DFT results

Task: estimate the DFT-r2SCAN result for KLaHfO4 (space group P4/nmm, tetragonal).
Answer: wavenumber of the lowest-lying optical phonon at the Brillouin zone centre (negative if imaginary) 45.17 1/cm

Task: estimate the PET-OMat-S (machine-learned potential) result for RuCoPtSi6 (space group Imm2, orthorhombic).
Answer: wavenumber of the lowest-lying optical phonon at the Brillouin zone centre (negative if imaginary) 82.93 1/cm

Q: What does MACE-MPA-0 (machine-learned potential) give for BaSrZrRuO6 (space group Pmmm, orthorhombic)?
A: The wavenumber of the lowest-lying optical phonon at the Brillouin zone centre (negative if imaginary) is 31.83 1/cm.

Task: estimate the SevenNet-l3i5 (machine-learned potential) result for TiSiN2O (space group Cc).
Answer: wavenumber of the lowest-lying optical phonon at the Brillouin zone centre (negative if imaginary) 130.3 1/cm

Q: What does DFT (LDA) give for 4H-Ge?
A: The wavenumber of the lowest-lying optical phonon at the Brillouin zone centre (negative if imaginary) is 50.38 1/cm.

Task: estimate the DFT-r2SCAN result for CuAlTi2O6 (space group R3, rhombohedral) (under biaxial strain of -1.2% in the (0001) plane).
Answer: wavenumber of the lowest-lying optical phonon at the Brillouin zone centre (negative if imaginary) 93.67 1/cm

Q: What does DFT-r2SCAN give for YScAlN3 (space group P3m1, trigonal)?
A: The wavenumber of the lowest-lying optical phonon at the Brillouin zone centre (negative if imaginary) is 146.6 1/cm.

Task: estimate the MACE-MPA-0 (machine-learned potential) result for Zn2Cd2O3S (space group P4/mmm, tetragonal).
Answer: wavenumber of the lowest-lying optical phonon at the Brillouin zone centre (negative if imaginary) -154.6 1/cm

Task: estimate the PBE+D3 result for ordered Mg0.5Hg0.5S (space group R3m, rhombohedral) (uniaxially strained by -2.4% along [11-20], zero transverse strain).
Answer: wavenumber of the lowest-lying optical phonon at the Brillouin zone centre (negative if imaginary) 44.31 1/cm

Task: estimate the MACE-MPA-0 (machine-learned potential) result for TiZrMo4N6 (space group P3m1).
Answer: wavenumber of the lowest-lying optical phonon at the Brillouin zone centre (negative if imaginary) 69.33 1/cm

Q: What does DFT-PBEsol give for ordered Zr0.5Hf0.5N (space group P4/mmm, tetragonal)?
A: The wavenumber of the lowest-lying optical phonon at the Brillouin zone centre (negative if imaginary) is 177.3 1/cm.

Q: What does MACE-MPA-0 (machine-learned potential) give for La2CdGeO6 (space group P4/mmm, tetragonal)?
A: The wavenumber of the lowest-lying optical phonon at the Brillouin zone centre (negative if imaginary) is -205.1 1/cm.